Calculated properties

V solute atom at the [001] symmetric tilt Σ5 (310) grain boundary in face-centred cubic Cu, one segregated atom for every 0.81 nm² of boundary / RPBE (remark: only its sign in r2SCAN was checked against measurements) / change in ideal work of separation per segregant atom, Rice-Wang thermodynamic model, segregant at its most favourable site on either fracture surface (negative if embrittling) 0.30 eV
Mn segregated at the Σ9 (221)[1-10] symmetric tilt grain boundary in bcc Mo, one segregated atom for every 0.89 nm² of boundary / DFT (r2SCAN) (remark: only its sign was checked against measurements) / change in ideal work of separation per segregant atom, Rice-Wang thermodynamic model, segregant at its most favourable site on either fracture surface (negative if embrittling) -0.21 eV / Δ(2γ_int), solute at its most stable site on either fracture surface -0.04 J m⁻²